Calculated properties

We ran PBEsol on HSE06 geometries on the N-N pair (N<sub>O</sub>–N<sub>O</sub>) in rutile germanium(IV) oxide (defect charge -1, electron spin 1/2, point symmetry ~C1) and found that its net spin magnetization summed over all Ge sites is -0.01 electrons, its net spin magnetization summed over all N sites is 0.85 electrons and its net spin magnetization summed over all O sites is 0.16 electrons.